Task: estimate the rev-vdW-DF2 result for the band of the bend of OH bonded to two Hf (the 2nd highest in wavenumber of 5 such; one mode per cell) at the reacting site after the step O-H* + (O)2HfCl2* → (O)3HfCl* + HCl (earlier: HfCl4 binds at O-H and loses Cl as HCl, then the grafted group loses Cl as HCl to another O-H; one surface proton had also moved) on HfO2(001) (monoclinic, hydroxylated, 7.6 bridging OH/nm²) (supercell cross-section 1.1 nm²) (remark: not checked against measurements; the product may have lower forms).
Answer: infrared intensity per cell for polarization perpendicular to the surface 0.3 km/mol

Task: estimate the PBEsol ΔSCF on r2SCAN+rVV10 geometries result for an N atom (in C6H20AlN3; bonded to H, 2 C and Al; donating an H bond to O; N-C 1.48 Å, N-Al 1.99 Å) of reacted Al(NMe2)3 (turned into C6H20AlN3 (with H2 from the slab, on O)) on α-quartz SiO2(0001) with 9.7 geminal silanols per nm² (coverage 0.70 per nm²) (remark: not checked against measurements; other products may be lower).
Answer: N 1s BE shift referenced to N with 2 C and one Al as bonded neighbours in Al(NMe2)3 vapour 2.90 eV